Computed values

Crystal & Case & Theory & Remark & Bader charge on the attacked Si atom [e] & net atomic charge of the leaving N from Bader analysis [e] & QTAIM charge of the molecule's attacking H atom [e] & net Bader charge on the transferring H [e] \\
\hline
hydrogenated amorphous silicon carbonitride (SiCN:H) with 39% H (modelled as Si36N22C28H54) & reaction Si-N + H2 → Si-H + H-N of one molecule with one Si-N bond, at one 1.73 Å bond picked as typical, with the attacked Si bonded to 2 N and 2 C, and the leaving N to 1 H and 2 Si at angles of 121° and 123° to the bond, at the transition state & r2SCAN+rVV10 & the glass is a bond-switching model & 2.88 & -1.78 & -0.58 & 0.42 \\